First-principles data

BLYP+D3 gives the (11$\bar{2}$0) surface of rhombohedral calcium zinc oxide CaZnO$_{2}$ [#166] (4.8 Å thick) (remark: doubtful: it includes the strain energy of another functional's geometry) a surface energy of 2.00 J/m².